Computed values

Ta3V3Sb2 (R32, no. 155); r2SCAN meta-GGA; perceptual lightness L* 81; a* 1; CIELAB b* 2; CIELAB chroma C* 2